compound & space group & case & method & lowest optical phonon at the zone centre (negative if imaginary) [cm⁻¹] \\
\hline
ZnSe (zinc selenide) & P3m1, trigonal & at the lattice parameters of ZnS & CHGNet 0.3.0+D3(BJ) (machine-learned potential) & -39.76 \\
LiLaSe2 & P-3m1, trigonal & - & PET-OMAD-S (machine-learned potential) & 74.23 \\